With r2SCAN+U+rVV10, we obtain for CrF5 [Pbcm] a hydrostatic pressure coefficient of the energy gap of -15.6 meV/GPa, a computed band-gap deformation potential dE_g/d ln V of 0.26 eV, a computed dE_g^dir/d ln V of 0.25 eV, a d ln M/d ln V of 0.03 and a bulk modulus B of 16.5 GPa. Calculations on trigonal RbMnSbCl6 [P312] with r2SCAN+U+rVV10 yield an E(VB) − E(VB−1) in the spin channel of the valence-band maximum of 0.00 eV.